Zr2TaSe6, neutral Ta-on-Zr antisite in a sheet, 36-atom cell
functional: PBEsol
mean density of states in a window of roughly ±0.4 eV centred on E_F: 0.384 states/eV per atom

Rb2PdH2 [I4/mmm], (001) surface, 19.0 Å film
functional: HSE06
remark: doubtful
calculated energy gap: 1.65 eV

RuCrMo₂N₄(11-20) surface [P3m1, #156], film thickness 4.2 Å
functional: r2SCAN+rVV10
surface energy: 2.62 J/m²

Mo₂VTiN₄ [P3m1, #156]
functional: HSE12s
mean density of states in a window of roughly ±0.4 eV centred on E_F: 0.405 states/eV per atom

Mg12Nd [C2/m], neutral H interstitial, 26-atom cell, Mg-rich
functional: PET-OMat-S (machine-learned potential)
formation enthalpy: -0.06 eV

Cu₂NiSr(10-10) surface [R-3m, #166], film thickness 4.7 Å
functional: r2SCAN+rVV10
calculated energy gap: 0.00 eV

Al₃Pt(1 1 0) surface [Pnma, #62], film thickness 7.6 Å
functional: HSE12s
remark: doubtful: it includes the strain energy of another functional's geometry
surface energy: 1.27 J/m²

IrSr₅Ba₄ [I4/mmm, #139], neutral Sr vacancy (V_Sr) (14-fold site), 30-atom supercell, referenced to the pure elements
functional: PET-MAD-S 1.6 (machine-learned potential)
formation enthalpy: 1.22 eV

RhTeBr, S replacing Br (S_Br) in a sheet, 1 out of 12
functional: mTASK
remark: doubtful
valence band maximum below the vacuum level: 5.32 eV

Cu₃Ba₄O₆Se [Im-3m, #229]
functional: HISS+SOC
mean density of states in a window of roughly ±0.4 eV centred on E_F: 0.130 states/eV per atom

FeB [Cmcm], Au substituting for Fe, 1 in 12
functional: PBEsol
remark: doubtful: it relaxed to a cell whose proportions differ from the given one's by over 8%
mean density of states in a window of roughly ±0.4 eV centred on E_F: 0.761 states/eV per atom
degree of spin polarisation around E_F: -45.73 %
total spin moment per cell: 8.963 Bohr magnetons
maximum spin magnetic moment on a single atom: 1.164 Bohr magnetons

NbV2Al [Fm-3m], Mo substituting for Nb, 1 in 8
functional: PBEsol+DMFT
largest long-lived d-shell local moment in the paramagnetic state: 0.402 Bohr magnetons
largest instantaneous d-shell magnetic moment: 1.971 Bohr magnetons